DFT results

We ran r²SCAN+rVV10 on lithium hexafluorosilicate in P321 and found that its bulk modulus is 58 GPa.
When KZnAs in P6₃/mmc is calculated with r²SCAN+rVV10, the bulk modulus is 38 GPa.